DFT results

rev-vdW-DF2 gives the reaction Ru(hfac)2(CO)2* → Ru(CF3C(O)CC(CF3)O)(hfac)(CO)2* + H* on Ru(0001) precovered with 5.0 H per nm² (1.59 nm² cell, hfac: hexafluoroacetylacetonate) (remark: the search may have missed a lower arrangement of the layer) a dTS(C-H), breaking bond of 1.71 Å, a ν_imag of the transition state (magnitude, slab frozen) of 902 cm⁻¹, a transition-state net Bader charge of the adsorbate of -1.95 e and an E_ZPE(TS) − E_ZPE(IS) of -0.18 eV. rev-vdW-DF2 gives the surface step Ir(acac)3* → Ir(CH3C(O)CC(CH3)O)(acac)2* + H* on a slab of Ir(111) carrying 3.7 preadsorbed CO per nm² (1.61 nm² cell, acac: acetylacetonate) a dTS(C-H), breaking bond of 1.53 Å, a ν_imag of the transition state (magnitude, slab frozen) of 812 cm⁻¹, a transition-state net Bader charge of the adsorbate of -0.34 e and an E_ZPE(TS) − E_ZPE(IS) of -0.14 eV.